DFT results

Compound & Symmetry & Case & Functional & Remark & Result & lab value \\
\hline
CsNa$_{2}$TaSe$_{3}$O & Cm & at 2 GPa & PBEsol & - & calculated smallest direct gap 2.635 eV & - \\
rhombohedral LaFeO$_{3}$ & - & -2% uniaxial strain along [11-20] & PBEsol & - & net magnetic moment 0.58 μB per atom & unstrained LaFeO3 (orthorhombic perovskite, Pnma): saturation moment per atom = 0.0088 μB (single crystal, in a saturating field, weak ferromagnetic moment of canted antiferromagnet) \\
LaFe$_{2}$Ga intermetallic & P6$_{3}$/mmc & spins ferromagnetic & r2SCAN & doubtful & volume 19.8 Å³ per atom & - \\
In$_{2}$AsAl$_{2}$P$_{5}$ & I$\bar{4}$m2 & - & r²SCAN+SOC & - & calculated band gap 0.00 eV & - \\
Mn$_{3}$Fe$_{2}$Ni intermetallic & P3m1 & - & r2SCAN & - & transverse speed of sound in a polycrystal 2.356 km/s; elastic Debye temperature 332.4 K & - \\
KIrSe2 & P-3m1 & - & PBEsol & without LO-TO splitting & highest zone-center phonon frequency 221 cm⁻¹ & - \\
rhodium zinc antimonide (Rh$_{3}$Zn$_{2}$Sb) & P$\bar{3}$m1 & - & PET-MAD-S 1.6 (machine-learned potential) & without LO-TO splitting & highest zone-center phonon frequency 199 cm⁻¹ & - \\
scheelite-type CaMoO4 & I41/a & +4.5% shear strain between [110] and [001] & r2SCAN & - & mean electron effective mass 2.75 electron masses & - \\
alpha-CsReO$_{4}$ & - & at 8 GPa & r²SCAN0 & - & calculated band gap 6.72 eV & - \\
niobium molybdenum oxide (NbMo$_{2}$O$_{8}$) & P$\bar{3}$m1 & - & HSE06 & doubtful: it includes the strain energy of another functional's geometry & formation energy -2.16 eV per atom & - \\
barium bismuth arsenide (Ba$_{3}$BiAs$_{4}$) & Immm & +0.75% uniaxial strain along [001] & BEEF-vdW & - & density of states within about 0.2 eV of the Fermi level 0.355 states/eV per atom & - \\
LaNi2SiN & Cmcm & - & MACE-MPA-0 (machine-learned potential) & - & bulk modulus 111 GPa & - \\
LiH2I & P21/m & -0.75% biaxial strain in the (001) plane & PET-MAD-S 1.6+D3(BJ) (machine-learned potential) & - & volume 18.6 Å³ per atom & - \\
RaSrCaFeS$_{6}$ & F$\bar{4}$3m & spins ferromagnetic & PBEsol & - & density of states within about 0.4 eV of the Fermi level 0.774 states/eV per atom; spin polarisation near the Fermi level -36.50 %; largest spin moment on one atom 1.955 μB & - \\
Nb$_{4}$Ru$_{5}$Ag intermetallic & C2/m & - & r2SCAN & - & volume 15.8 Å³ per atom & - \\
cesium rhodium fluoride (Cs$_{2}$RhF$_{6}$) & P$\bar{3}$m1 & - & SevenNet-l3i5 (machine-learned potential) & - & elastic constant C44 4.86 GPa; Poisson's ratio (Hill average) 0.326; longitudinal speed of sound in a polycrystal 2.306 km/s; transverse speed of sound in a polycrystal 1.171 km/s; elastic Debye temperature 144.0 K & - \\